Simulation summary

Within DFT-HSE06, a neutral Ga vacancy (8-fold site) in Ga<sub>6</sub>CuPd<sub>5</sub> in No. 12 (36-atom simulation cell, with respect to the elemental phases) (remark: doubtful: it includes the strain energy of another functional's geometry) is found to have a formation enthalpy of 0.15 eV.
Within DFT-r2SCAN, a neutral Si vacancy (site 4 of 6) in SnSi<sub>3</sub> in No. 1 (32-site supercell, μ_Si at the Si-rich limit) is found to have a formation enthalpy of 2.68 eV.
A neutral Ag self-interstitial in Ag<sub>15</sub>Pt in No. 187 (32-site supercell, μ_Ag at the Ag-rich limit) was studied in DFT-HSE06 (remark: doubtful: it includes the strain energy of another functional's geometry), where its formation enthalpy equals 3.86 eV.
A neutral vanadium-on-Co antisite defect in CoVGe in No. 216 (24-atom simulation cell, with respect to the elemental phases) was studied in SevenNet-l3i5 (machine-learned potential), where its formation enthalpy equals 1.59 eV.
A neutral Au self-interstitial in Au<sub>6</sub>Ba<sub>2</sub>Ge<sub>3</sub> in No. 157 (33-atom simulation cell, with respect to the elemental phases) was studied in r²SCAN+SOC, where its formation enthalpy equals -0.25 eV.
Within DFT-HSE06, a neutral Zn-on-Hg antisite defect (site 1 of 2) in ZnHgCdTe<sub>3</sub> in No. 156 (36-atom simulation cell, with respect to the elemental phases) is found to have a formation enthalpy of -0.68 eV.
A neutral Y self-interstitial in W<sub>4</sub>YO<sub>12</sub> in No. 139 (34-atom simulation cell, with respect to the elemental phases) was studied in PET-OMAD-S (machine-learned potential), where its formation enthalpy equals -3.54 eV.
Within DFT-HSE06, a neutral Ni vacancy in Ni<sub>2</sub>Ti<sub>3</sub>Si<sub>3</sub> in No. 63 (48-atom simulation cell, with respect to the elemental phases) (remark: doubtful: it includes the strain energy of another functional's geometry) is found to have a formation enthalpy of 1.95 eV.
A neutral Ge vacancy in GeSiO<sub>4</sub> in No. 14 (36-atom simulation cell, with respect to the elemental phases) was studied in MACE-MPA-0+D3(BJ) (machine-learned potential), where its formation enthalpy equals 10.96 eV.
A neutral Sn self-interstitial in Pt<sub>2</sub>SnNbS<sub>8</sub> in No. 12 (24-atom simulation cell, with respect to the elemental phases) was studied in r²SCAN+rVV10, where its formation enthalpy equals 1.12 eV.
Within DFT-PBEsol, a neutral Cd vacancy in SnCdK<sub>2</sub> in No. 63 (32-atom simulation cell, with respect to the elemental phases) (remark: doubtful: it includes the strain energy of another functional's geometry) is found to have a formation enthalpy of 1.12 eV.
A neutral Te vacancy (site 3 of 3) in Hg3Zn2Se2Te3 in Cm (30-atom cell, from the pure elements) was studied in DFT-PBEsol, where its formation enthalpy equals 1.42 eV.
Within PET-OMat-S (machine-learned potential), a neutral Ti vacancy in a sheet of Ti<sub>3</sub>ZrTe<sub>8</sub> (36-atom simulation cell, with respect to the elemental phases) is found to have a formation enthalpy of 3.61 eV.
A neutral Pt-on-Au antisite defect in AuPt in No. 129 (36-site supercell, μ_Pt at the Pt-rich limit) was studied in DFT-HSE06 (remark: doubtful: it includes the strain energy of another functional's geometry), where its formation enthalpy equals 0.21 eV.
A neutral Te vacancy (site 3 of 6) in PtZrHfTe<sub>6</sub> in No. 156 (36-atom simulation cell, with respect to the elemental phases) was studied in r²SCAN+D3(BJ), where its formation enthalpy equals 3.63 eV.
Within BEEF-vdW, a neutral Al-on-Bi antisite in Hf3Zr3AlBi2 in P-62m (27-atom cell, from the pure elements) is found to have a formation enthalpy of 0.10 eV.
Within DFT-r2SCAN, a neutral Sn-on-In antisite defect (site 3 of 3) in Sn<sub>3</sub>In<sub>3</sub>Au<sub>4</sub>Sb<sub>2</sub> in No. 8 (36-atom simulation cell, with respect to the elemental phases) is found to have a formation enthalpy of 0.42 eV.
Within SevenNet-l3i5 (machine-learned potential), a neutral Ca vacancy in Ga<sub>6</sub>CoCa in No. 123 (32-atom simulation cell, with respect to the elemental phases) is found to have a formation enthalpy of 2.04 eV.
Within MACE-MPA-0 (machine-learned potential), a neutral Si vacancy in MoGeSi in No. 129 (24-atom simulation cell, with respect to the elemental phases) is found to have a formation enthalpy of 1.83 eV.
A neutral La-on-Rh antisite defect in RhLa<sub>4</sub> in No. 141 (30-site supercell, μ_Rh at the Rh-rich limit) was studied in DFT-r2SCAN, where its formation enthalpy equals 3.72 eV.
Within DFT-PBEsol, a neutral Mo vacancy (site 1 of 3) in Ga<sub>2</sub>MnMo<sub>3</sub>C<sub>2</sub> in No. 156 (32-atom simulation cell, with respect to the elemental phases) is found to have a formation enthalpy of 1.98 eV.
Within DFT-PBEsol, a neutral Tl interstitial in Cs2TlTiCl6 in R-3 (30-atom cell, from the pure elements) is found to have a formation enthalpy of 1.29 eV.
A neutral Cl vacancy in Mn<sub>2</sub>SCl<sub>2</sub> in No. 12 (30-atom simulation cell, with respect to the elemental phases) was studied in DFT (LDA) (remark: doubtful: it includes the strain energy of another functional's geometry), where its formation enthalpy equals 3.79 eV.
A neutral Sc vacancy (13-fold site) in Sn<sub>2</sub>PtSc<sub>6</sub> in No. 157 (27-atom simulation cell, with respect to the elemental phases) was studied in r²SCAN+SOC (remark: doubtful: it includes the strain energy of another functional's geometry), where its formation enthalpy equals 1.82 eV.